rhombohedral SnTeHBr (#160) by rVV10 → electronic DOS in a window of about ±0.2 eV centered on the Fermi energy 0.392 states/eV per atom, ⟨vF⟩ 6.425 10⁵ m/s
EuAg2Zn2 (I4/mmm), on the lattice of CaAg2Zn2 by LDA → electronic DOS in a window of about ±0.2 eV centered on the Fermi energy 0.844 states/eV per atom, spin polarization near EF 40.63 %, largest on-site spin moment 6.677 μB
rhombohedral Nb-Mo-Cu-Al compound Nb3Mo3CuAl (#146) by r²SCAN → electronic DOS in a window of about ±0.2 eV centered on the Fermi energy 1.026 states/eV per atom
hexagonal Mo-Cu-Al compound MoCu2Al (#194) by PBEsol → electronic DOS in a window of about ±0.2 eV centered on the Fermi energy 0.859 states/eV per atom, spin polarization near EF 31.52 %, VRH shear modulus G 53.45 GPa, polycrystalline Young's modulus (Hill) 145.3 GPa, elastic stiffness c11 237.0 GPa, elastic stiffness c12 165.0 GPa
cubic Sr-Mg-Sc compound SrMg4Sc (#216), uniaxial strain ∥ [110]: +0.8% by LDA → electronic DOS in a window of about ±0.2 eV centered on the Fermi energy 0.926 states/eV per atom
CaZnGe (P4/nmm) by PBEsol → electronic DOS in a window of about ±0.2 eV centered on the Fermi energy 0.187 states/eV per atom, VRH shear modulus G 38.27 GPa, polycrystalline Young's modulus (Hill) 94.04 GPa, elastic stiffness c11 118.0 GPa, elastic stiffness c12 20.49 GPa, elastic stiffness c13 36.03 GPa
Zr5Si (R32), on the lattice of Ti5Si by r2SCAN+D3(BJ)-ATM → electronic DOS in a window of about ±0.2 eV centered on the Fermi energy 0.765 states/eV per atom
BaCoNiAs2 (I-4m2) by r²SCAN → electronic DOS in a window of about ±0.2 eV centered on the Fermi energy 0.582 states/eV per atom, spin polarization near EF 17.84 %, largest on-site spin moment 1.386 μB
orthorhombic La-Y-Cu compound LaYCu2 (#38) by PBEsol → electronic DOS in a window of about ±0.2 eV centered on the Fermi energy 0.957 states/eV per atom, ⟨vF⟩ 2.515 10⁵ m/s, VRH shear modulus G 16.13 GPa, polycrystalline Young's modulus (Hill) 44.55 GPa, ħω_p (directional average) 3.087 eV, orientation-averaged ρλ product 17.82 10⁻¹⁶ Ω m²
tetragonal TaTiNb4Si4 (tantalum titanium niobium silicide) (#83), (001) plane strained biaxially by +1% by LDA (VWN) → electronic DOS in a window of about ±0.2 eV centered on the Fermi energy 0.580 states/eV per atom
cubic La-Y-Ag compound LaYAg2 (#225) by WC → electronic DOS in a window of about ±0.2 eV centered on the Fermi energy 0.879 states/eV per atom, ⟨vF⟩ 3.353 10⁵ m/s
tetragonal PtPdNi2Si2 (platinum palladium nickel silicide) (#99), uniaxial strain ∥ [001]: +0.8% by LDA → electronic DOS in a window of about ±0.2 eV centered on the Fermi energy 0.155 states/eV per atom, E_strain 0.681 meV atom⁻¹, uniaxial normal stress (compression negative) 2.193 GPa
rhombohedral La-Ni-Sn compound La2NiSn (#160) by OFR2 → electronic DOS in a window of about ±0.2 eV centered on the Fermi energy 0.526 states/eV per atom, ⟨vF⟩ 3.420 10⁵ m/s
hexagonal Zn2C (zinc carbide) (#194) by PBEsol+D3(BJ) → electronic DOS in a window of about ±0.2 eV centered on the Fermi energy 0.350 states/eV per atom
tetragonal RhCoPd2As2 (rhodium cobalt palladium arsenide) (#115) by PBEsol → electronic DOS in a window of about ±0.2 eV centered on the Fermi energy 0.170 states/eV per atom, VRH shear modulus G 43.12 GPa, polycrystalline Young's modulus (Hill) 120.0 GPa, elastic stiffness c11 240.2 GPa, elastic stiffness c12 146.3 GPa, elastic stiffness c13 142.9 GPa
monoclinic ZrTiTe4 (zirconium titanium telluride) (#12), at p = 3 GPa by LDA → electronic DOS in a window of about ±0.2 eV centered on the Fermi energy 0.402 states/eV per atom